First-principles data

A C atom (bonded to 3 H and C; one of 3 alike) of intact adsorbed Sc(MeCp)3 on α-cristobalite SiO2 (101) with silanol number αOH = 4.9 nm⁻² (single silanols) (at a coverage of 0.61/nm²) was studied in HSE06 ΔSCF on r²SCAN+rVV10 geometries (remark: its lab check passed, but had no case like this; partly dissociated, with a bond stretched by over 18%), where its EB(C 1s) (adsorbate-free surface E_vac = 0, calibrated to one experimental line) equals 290.11 eV. Within PBEsol ΔSCF on r²SCAN+rVV10 geometries, a C atom (bonded to 3 H and O) of intact adsorbed SiMe3(OMe) on surface-fluorinated (-111)-oriented monoclinic HfO2 (fluorine areal density 18.3 nm⁻²) (at a coverage of 0.76/nm²) (remark: its lab check passed, but had no case like this; the surface is metastable, as it has a lower form; a bond of the surface opens) is found to have an EB(C 1s) (adsorbate-free surface E_vac = 0, calibrated to one experimental line) of 293.29 eV. Within HSE06 ΔSCF on r²SCAN+rVV10 geometries, a C atom (bonded to 2 N, and to Zr of the surface) of intact adsorbed 1,3-dimethylimidazol-2-ylidene on surface-hydroxylated m-ZrO2(-111) (4.5 OH_br/nm²) (at a coverage of 0.75/nm²) (remark: its lab check passed, but had no case like this; a bond of the surface opens) is found to have an EB(C 1s) (adsorbate-free surface E_vac = 0, calibrated to one experimental line) of 290.58 eV. Within PBEsol ΔSCF on r²SCAN+rVV10 geometries, a C atom (in a molecule with no bond to the surface; bonded to 2 H and 2 C; one of 2 alike) of intact adsorbed 3-hexyne on surface-hydroxylated (0001) α-Al2O3 (areal density of bridging OH = 15.3 nm⁻²) (at a coverage of 0.73/nm²) is found to have an EB(C 1s) (adsorbate-free surface E_vac = 0, calibrated to one experimental line) of 290.21 eV.